Simulation summary

At the r²SCAN level, La2Zn3InAl4 [P-4m2] shows a density of electronic states g(E) within roughly 0.4 eV on either side of the Fermi level of 0.241 states/eV per atom.

At the HSE12s level, MgLa2Pd2 [P4/mbm] shows a density of electronic states g(E) within roughly 0.4 eV on either side of the Fermi level of 0.585 states/eV per atom.

According to PBEsol, Mo substituting for Nb (6-fold site) in Nb3B2 [P4/mbm] (1/18 substitution) has a density of electronic states g(E) within roughly 0.4 eV on either side of the Fermi level of 0.301 states/eV per atom.

According to HSE06, a neutral Au antisite on the In site (4-fold site) in In2CuAu3Sn3 [P3m1] (36-atom simulation cell) has a density of electronic states g(E) within roughly 0.4 eV on either side of the Fermi level of 0.314 states/eV per atom.

According to AM05, a neutral missing Ge atom (site 3 of 3) in SrNiGe2 [P2/m] (32-atom simulation cell) has a density of electronic states g(E) within roughly 0.4 eV on either side of the Fermi level of 0.536 states/eV per atom.

According to r2SCAN+rVV10, Fe2SSe [P4mm] (remark: doubtful) has a density of electronic states g(E) within roughly 0.4 eV on either side of the Fermi level of 0.628 states/eV per atom.

At the PBEsol level, a neutral Ni antisite on the Ru site in Ru2Ir9Ni [P4/mmm] (48-atom simulation cell) shows a density of electronic states g(E) within roughly 0.4 eV on either side of the Fermi level of 1.029 states/eV per atom.

At the r2SCAN+SOC level, Na substituting for Sr in SrScAs [I4/mmm] (1/10 substitution) shows a density of electronic states g(E) within roughly 0.4 eV on either side of the Fermi level of 0.900 states/eV per atom.

At the HSEsol level, SrCu7O12 [Im-3] shows a density of electronic states g(E) within roughly 0.4 eV on either side of the Fermi level of 0.212 states/eV per atom.

At the LDA level, Ti2Ge [I4/mmm] shows a density of electronic states g(E) within roughly 0.4 eV on either side of the Fermi level of 0.957 states/eV per atom.

According to PBEsol, TaNbN2 [P-3m1] has a density of electronic states g(E) within roughly 0.4 eV on either side of the Fermi level of 0.286 states/eV per atom.

According to LDA, Sn4S5Te3 [P3m1] has a density of electronic states g(E) within roughly 0.4 eV on either side of the Fermi level of 0.297 states/eV per atom.

At the PBEsol level, Al substituting for Si in Ti3SiN2 [P63/mmc] (1/8 substitution) shows a density of electronic states g(E) within roughly 0.4 eV on either side of the Fermi level of 0.374 states/eV per atom.

According to r²SCAN, CoPtNi3Al3 [Pm] has a density of electronic states g(E) within roughly 0.4 eV on either side of the Fermi level of 0.580 states/eV per atom.

According to PBEsol, a neutral missing Mo atom (6-fold site) in Mo9NiSi6 [C2] (32-atom simulation cell) has a density of electronic states g(E) within roughly 0.4 eV on either side of the Fermi level of 0.555 states/eV per atom.

According to HSE06, a neutral Zn-on-Ga antisite in Sc4RhZnGa2 [R-3m] (32-atom cell) has a density of electronic states g(E) within roughly 0.4 eV on either side of the Fermi level of 0.389 states/eV per atom.

According to HSE06, Ti substituting for Ca in Ca2PdIn8 [P4/mmm] (doped with 25% titanium) has a density of electronic states g(E) within roughly 0.4 eV on either side of the Fermi level of 0.351 states/eV per atom.

According to r²SCAN, Ru2Ga [P21/m] has a density of electronic states g(E) within roughly 0.4 eV on either side of the Fermi level of 0.751 states/eV per atom.

According to PBEsol, Zr5Te3S [Cm] has a density of electronic states g(E) within roughly 0.4 eV on either side of the Fermi level of 0.637 states/eV per atom and a mixing energy relative to Zr5Te4 and Zr5S4 in the I4/m structure of 12.62 meV per atom.

At the r2SCAN+rVV10 level, Si substituting for Al in kappa-Co3AlC [Pm-3m] (doped with 25% silicon) shows a density of electronic states g(E) within roughly 0.4 eV on either side of the Fermi level of 0.663 states/eV per atom.

According to r²SCAN, PtPdAgAl [P4mm] has a density of electronic states g(E) within roughly 0.4 eV on either side of the Fermi level of 0.255 states/eV per atom.

At the PBEsol level, YPd5Al [P4/mmm] shows a density of electronic states g(E) within roughly 0.4 eV on either side of the Fermi level of 0.436 states/eV per atom.

According to r²SCAN, a neutral missing La atom (site 1 of 3) in SrLa3Ti4O12 [Pmm2] (40-atom simulation cell) has a density of electronic states g(E) within roughly 0.4 eV on either side of the Fermi level of 0.278 states/eV per atom.

At the HSE12s level, NbFeGe [Pnma] shows a density of electronic states g(E) within roughly 0.4 eV on either side of the Fermi level of 0.411 states/eV per atom.